DFT results

We ran rev-vdW-DF2 on the loss of one H atom from adsorbed CH₂C(CH)O to the Ru(101̄5) surface, leaving CHC(CH)O* and H* and found that its C-H separation at the saddle point for the dissociating bond is 1.58 Å, its magnitude of the TS imaginary frequency with the slab atoms held fixed is 853 cm-1, its Bader charge on the adsorbate in the transition state (net) is -1.04 e and its zero-point energy correction to the forward activation energy is -0.10 eV.